Task: estimate the DFT-r2SCAN result for Ge (space group Fd-3m) (in biaxial tension in (110), equal strains in the plane, free along its normal).
Answer: through-thickness strain at 0.8% equibiaxial strain -0.3 %, through-thickness strain at 2% equibiaxial strain -0.7 %, through-thickness strain at 4% equibiaxial strain -1.3 %, through-thickness strain at 6% equibiaxial strain -1.8 %, through-thickness strain at 8% equibiaxial strain -2.3 % and through-thickness strain at 10% equibiaxial strain -2.7 %

Task: estimate the r2SCAN+rVV10//rev-vdW-DF2 result for dissociation of adsorbed Al(CH₃)₃F into Al(CH₃)₃* and F* on Al-terminated Al₃Ta(110) (remark: this method puts whole depositions too far uphill).
Answer: energy change of the surface reaction, each species adsorbed on its own -0.17 eV